[transition-state theory on optB88-vdW//r²SCAN+rVV10] bare Cu(111), reaction [C6H6N]* + Ta(NtBu)(NMe2)3 → NMe2* + [C6H6N]Ta(NtBu)(NMe2)2 (Ta(NtBu)(NMe2)3 = (tert-butylimido)tris(dimethylamido)tantalum) at a full inhibitor layer of aniline (bound by aniline → C6H6N* + ½ H2; 5.4 per nm²), 1.48 nm² cell, gas at 10 Pa (remark: not checked against measurements; a surface atom is drawn up, over an unknown barrier; an inhibitor lifts off the surface, over an unknown barrier; from a constrained structure, not a true saddle; the products lie above the transition state; with estimated vibrations): Arrhenius activation energy at 250 °C, relative to the adsorbed state = 1.39 eV, lg(k/s⁻¹) for the reaction starting from the adsorbed state, 250 °C = -2.3, log10 of the back-reaction rate constant in s⁻¹ at 250 °C = 6.7, log10 of the reaction probability per impingement at T = 250 °C = -16.9
[r²SCAN+rVV10] TiN(100) (clean surface), full inhibitor layer of 1-hexene (bound by BuCHCH2 → C6H11* + ½ H2), grafting density 3.4 molecules/nm², 1.78 nm² simulation cell (remark: its electronic state is in doubt; the full layer is unfavourable at 200 °C and 100 Pa; this layer may not form): Φ = 3.40 eV
[r²SCAN+rVV10] clean (110) facet of W, reaction HfCp(NMe2)3 → C11H22HfN3* + H* (by C-H scission; HfCp(NMe2)3 = (cyclopentadienyl)tris(dimethylamido)hafnium) at a full inhibitor layer of aniline (bound by aniline → C6H6N* + ½ H2; 2.7 per nm²), slab cell with a surface area of 1.48 nm²: C–H distance of the forming or breaking bond in the activated complex = 1.79 Å, H–W distance of the forming or breaking bond in the activated complex = 2.22 Å, C–W distance of the forming or breaking bond in the activated complex = 3.41 Å
[transition-state theory on optB88-vdW//r²SCAN+rVV10] aminated m-HfO2(001) with 3.8 bridging NH2/nm² and 3.8 bridging OH/nm², MoO2Cl2 adsorbed on a full inhibitor layer of aniline (bound by aniline + NH2* → C6H6N* + NH3; 3.8 per nm²), slab cell with a surface area of 1.06 nm² (remark: not checked against measurements; the slab has a lower form; with estimated vibrations): kB T² d ln k_des/dT for molecular desorption at 400 °C = 0.50 eV, log10 of the rate constant for non-dissociative desorption in s⁻¹ at 250 °C = 11.6, log10 of the rate constant for non-dissociative desorption in s⁻¹ at 400 °C = 12.7